{"formula": "Sr6SnGeO2", "sg": "Pmma", "case": "2:2 superlattice", "xc": "MACE-MPA-0+D3(BJ) (machine-learned potential)", "volume [Å³ per atom]": 25.7}
{"formula": "Co3SiGe", "sg": "P-6m2", "case": "3:3 superlattice", "xc": "DFT-PBEsol", "volume [Å³ per atom]": 12.0}